Computed values

r2SCAN+rVV10 gives C20H28Cd3N2O20 [P-1] a field gradient Vzz (N) of -7.79 ×10²¹ V/m², a field gradient's asymmetry (N) of 0.31, a quadrupole coupling size (N) of 3.85 MHz and a highest NQR line (N) of 3.18 MHz.

DFT-r2SCAN gives Co₄Ga₃Ge [P4/mmm, tetragonal] a field gradient Vzz (Ge) of -2.17 ×10²¹ V/m², a field gradient's asymmetry (Ge) of 0.00, a quadrupole coupling size (Ge) of 10.3 MHz and a highest NQR line (Ge) of 1.72 MHz.

r2SCAN+rVV10 predicts that AgAlGeTe₄ [I4̄, tetragonal] has a field gradient Vzz (Ge) of -0.35 ×10²¹ V/m², a field gradient's asymmetry (Ge) of 0.00, a quadrupole coupling size (Ge) of 1.65 MHz, a highest NQR line (Ge) of 0.276 MHz, a field gradient Vzz (Te) of 43.3 ×10²¹ V/m² and a field gradient's asymmetry (Te) of 0.71.

DFT-r2SCAN predicts that Au2SnSb [Pmmm] has a field gradient Vzz (Sn) of 1.67 ×10²¹ V/m², a field gradient's asymmetry (Sn) of 0.38, a field gradient Vzz (Sb) of 3.26 ×10²¹ V/m², a field gradient's asymmetry (Sb) of 0.37, a quadrupole coupling size (Sb) of 42.8 MHz and a highest NQR line (Sb) of 12.5 MHz.